Simulation summary

* Rh3CoGa4 (P4/mmm): DFT-PBEsol volume 13.0 A^3/atom